With PBE, we obtain for TmErCo2As2 (space group #194) a volume of 17.8 Å³ per atom. With PBE, we obtain for Pb2SnTiO6 (space group #99) (-1.2% uniaxial strain along [110]) a mean transverse normal strain of 0.779 %. With r2SCAN, we obtain for CSiO4 (space group #109) (-2.4% uniaxial strain along [110]) a hole effective mass (harmonic mean over directions) of 1.911 mₑ, a strain energy per atom of 1.818 meV atom⁻¹ and a tension-positive uniaxial stress of -2.298 GPa. Calculations on La2PtSiO6 (space group #148) with AM05 (remark: doubtful: it includes the strain energy of another functional's geometry) yield a formation enthalpy of -2.35 eV per atom.